{"compound": "wurtzite AlN with Ca on 2.08% of the cation sites and O on 2.08% of the anion sites", "system": "stress-free, one quasi-random Al47CaN47O cell", "method": "LDA", "remark": "the same calculation in r2SCAN+rVV10 missed its lab check", "electromechanical coupling kt² [%]": 8.6}
{"compound": "hydroxylated monoclinic HfO2(-111) surface with terminal and bridging OH densities of 2.3 and 2.3 nm⁻², respectively", "system": "reaction O-H* + MoCl5 → O-MoCl4* + HCl (first ligand exchange), surface supercell of 1.31 nm²", "method": "HSE06-D3(BJ)//r²SCAN+rVV10", "remark": "not checked against measurements", "reaction energy (from the separated reactants to the separated products, at the best site found) [eV]": -2.78}